Crystal & Case & Theory & Remark & Result \\
\hline
clean W(110) & ordered monolayer of the phosphonic acid C18H39O3P (R-PO(OH)2 → RPO3H* + ½ H2, R = octadecyl) & BEEF-vdW on rev-vdW-DF2 geometries & this kind of calculation missed its lab check & SAM packing density with the lowest energy per adsorbate (3.54 vs 4.04 vs 4.72) 3.54 molecules/nm² \\
pristine (110) surface of rutile TiO$_{2}$ & ordered monolayer of the alcohol C10H5F17O (R-OH → RO* + H*, R = 1H,1H,2H,2H-perfluorodecyl, H* on a surface anion) & r2SCAN+rVV10 on rev-vdW-DF2 geometries & this kind of calculation missed its lab check; sensitive to the slab's thickness; at one density or more, protons moved, so the layer isn't quite the equation's product & SAM packing density with the lowest energy per adsorbate (2.09 vs 2.61 vs 3.49) 2.09 molecules/nm² \\
clean Ir(111) & ordered monolayer of the phosphonic acid C2H7O3P (R-PO(OH)2 → RPO3H* + ½ H2, R = ethyl) & r2SCAN+rVV10 on rev-vdW-DF2 geometries & this kind of calculation missed its lab check & SAM packing density with the lowest energy per adsorbate (3.93 vs 4.49 vs 5.24) 3.93 molecules/nm² \\
bare θ-TaN(0001), Ta termination & ordered monolayer of the phosphonic acid C10H6F17O3P (R-PO(OH)2 → RPO3H* + ½ H2, R = 1H,1H,2H,2H-perfluorodecyl) & rev-vdW-DF2 & this kind of calculation missed its lab check; at one density or more, a head's P has sunk onto the metal, so it's no plain phosphonate; at one density or more, a packing that reacted further is lower, so the layer may not last; at one density or more, a proton has passed between the heads, so the equation gives their average form & SAM packing density with the lowest energy per adsorbate (2.69 vs 3.36 vs 3.84) 3.84 molecules/nm² \\